DFT results

Within r²SCAN, Mg$_{14}$NiZn (No. 38) is found to have a nearest neighbours (Mg–Ni) of 2.77 Å, a nearest neighbours (Mg–Zn) of 2.81 Å and a nearest neighbours (Mg–Mg) of 2.95 Å.

Within r²SCAN, MgHfPt$_2$Bi$_2$ (No. 122) is found to have a nearest neighbours (Hf–Pt) of 2.74 Å, a nearest neighbours (Pt–Bi) of 2.79 Å and a nearest neighbours (Mg–Pt) of 2.88 Å.

Within r²SCAN, Sr$_2$Ag$_4$Zn$_3$Ga (No. 115) is found to have a nearest neighbours (Ag–Zn) of 2.58 Å, a nearest neighbours (Ag–Ga) of 2.64 Å and a nearest neighbours (Sr–Zn) of 3.45 Å.

CdZnPdF$_6$ (No. 163) was studied in r²SCAN, where its nearest neighbours (Zn–F) equals 2.03 Å, its nearest neighbours (Pd–F) equals 2.18 Å and its nearest neighbours (Cd–F) equals 2.24 Å.

Mg$_2$Ag$_3$Ge (No. 194) was studied in r²SCAN, where its nearest neighbours (Ag–Ge) equals 2.67 Å and its nearest neighbours (Mg–Ag) equals 3.06 Å.

CeNpO$_2$Te (No. 107) was studied in r²SCAN, where its nearest neighbours (Np–O) equals 2.35 Å, its nearest neighbours (Ce–O) equals 2.36 Å and its nearest neighbours (Np–Te) equals 3.51 Å.

Within r2SCAN+rVV10, Cs$_6$SI$_2$Cl$_2$ (No. 12) is found to have a nearest neighbours (Cs–S) of 3.31 Å, a nearest neighbours (Cs–Cl) of 3.44 Å and a nearest neighbours (Cs–I) of 3.84 Å.

MoMn$_3$B$_4$ (No. 6) was studied in r²SCAN, where its nearest neighbours (B–B) equals 1.80 Å, its nearest neighbours (Mn–B) equals 2.17 Å and its nearest neighbours (Mo–B) equals 2.27 Å.

Within r²SCAN, Hf$_2$Ni$_4$ZnAl (No. 164) is found to have a nearest neighbours (Ni–Al) of 2.43 Å, a nearest neighbours (Ni–Zn) of 2.43 Å and a nearest neighbours (Hf–Ni) of 2.67 Å.

Within r²SCAN, LaY$_2$Co$_2$B$_2$N$_3$ (No. 139) is found to have a nearest neighbours (B–N) of 1.50 Å, a nearest neighbours (Co–B) of 2.06 Å, a nearest neighbours (La–N) of 2.50 Å and a nearest neighbours (Y–N) of 2.50 Å.

Within r²SCAN, Na3UNp2N6 (C2/m) is found to have a nearest neighbours (U–N) of 2.19 Å, a nearest neighbours (Np–N) of 2.27 Å and a nearest neighbours (Na–N) of 2.65 Å.

Na$_2$Cu$_2$S$_3$ (No. 12) was studied in r²SCAN, where its nearest neighbours (S–S) equals 2.15 Å, its nearest neighbours (Cu–S) equals 2.29 Å and its nearest neighbours (Na–S) equals 2.77 Å.

LiAcCu$_2$As$_2$ (No. 164) was studied in r²SCAN, where its nearest neighbours (Cu–As) equals 2.49 Å, its nearest neighbours (Li–Cu) equals 2.68 Å and its nearest neighbours (Ac–As) equals 3.17 Å.

BaLuAgTeS2 (P21/m) was studied in r2SCAN+rVV10, where its nearest neighbours (Ag–S) equals 2.58 Å, its nearest neighbours (Lu–S) equals 2.63 Å, its nearest neighbours (Ag–Te) equals 2.83 Å and its nearest neighbours (Ba–S) equals 3.16 Å.

Within r2SCAN+rVV10, K$_3$Na$_2$SnP$_3$ (No. 64) is found to have a nearest neighbours (Sn–P) of 2.54 Å, a nearest neighbours (Na–P) of 2.86 Å and a nearest neighbours (K–P) of 3.28 Å.

YCuMgSe$_3$ (No. 63) was studied in r²SCAN, where its nearest neighbours (Cu–Se) equals 2.42 Å, its nearest neighbours (Y–Se) equals 2.83 Å and its nearest neighbours (Mg–Se) equals 2.85 Å.

KAg$_2$NpCl$_8$ (No. 2) was studied in r2SCAN+U, where its nearest neighbours (Ag–Cl) equals 2.46 Å, its nearest neighbours (Np–Cl) equals 2.62 Å and its nearest neighbours (K–Cl) equals 3.21 Å.

i-MAX Sc$_2$Mo$_4$Al$_3$C$_3$ was studied in r²SCAN, where its nearest neighbours (Mo–C) equals 2.06 Å, its nearest neighbours (Sc–C) equals 2.34 Å and its nearest neighbours (Al–Al) equals 2.70 Å.

Sr$_2$CaRuO$_6$ (No. 225) was studied in r²SCAN, where its nearest neighbours (Ru–O) equals 1.90 Å, its nearest neighbours (Ca–O) equals 2.20 Å and its nearest neighbours (Sr–O) equals 2.90 Å.

Within r²SCAN, CeAuN (No. 129) is found to have a nearest neighbours (Ce–N) of 2.27 Å and a nearest neighbours (Au–Au) of 3.03 Å.

Hf2TaSn (P4/mmm) was studied in r²SCAN, where its nearest neighbours (Hf–Ta) equals 2.97 Å and its nearest neighbours (Hf–Sn) equals 3.03 Å.

Within r²SCAN, TiSiSb (No. 129) is found to have a nearest neighbours (Si–Si) of 2.56 Å, a nearest neighbours (Ti–Si) of 2.68 Å and a nearest neighbours (Ti–Sb) of 2.82 Å.

Within r²SCAN, Co$_3$GeN (No. 63) is found to have a nearest neighbours (Co–N) of 1.86 Å and a nearest neighbours (Co–Ge) of 2.36 Å.

Within r2SCAN+rVV10, Sr$_5$AuAs$_2$O (No. 36) is found to have a nearest neighbours (Sr–O) of 2.41 Å, a nearest neighbours (Au–As) of 2.99 Å and a nearest neighbours (Sr–As) of 3.05 Å.